When DyPtGe (Pnma) is calculated with PBEsol, harmonic, the PBEsol average force constant of germanium is 141 N/m.

When LiTi$_2$N$_3$ (Cmcm, orthorhombic) is calculated with r2SCAN, the magnetic moment per atom is 0.0 μ_B/atom.

When GaPO$_4$ (Imma, orthorhombic) is calculated with r²SCAN, of the electrons alone, at long wavelengths, the index of refraction is 1.667 and the optical birefringence is 0.057. Experimentally, GaPO4 (quartz type, P3121) has a refractive index of 1.603 (at 589 nm).

We ran r²SCAN+rVV10 on AgAlTe$_2$ (P$\bar{4}$m2, tetragonal) and found that its formation energy per atom is -0.4 eV/atom.

We ran r2SCAN on Ba$_7$Hf$_6$TiO$_{21}$ (R$\bar{3}$, rhombohedral) and found that its magnetic moment per atom is 0.0 μ_B/atom.

We ran r2SCAN on Li$_2$Mg$_2$In (I4/m, tetragonal) and found that its volume per atom is 20 Å^3/atom.

We ran HSE06 on orthorhombic CsPbCl$_3$ (Pnma, orthorhombic) and found that its calculated band gap is 3.2 eV.

We ran r2SCAN on BaSrNb$_2$O$_6$ (Fm$\bar{3}$m, cubic) and found that its volume per atom is 13 Å^3/atom.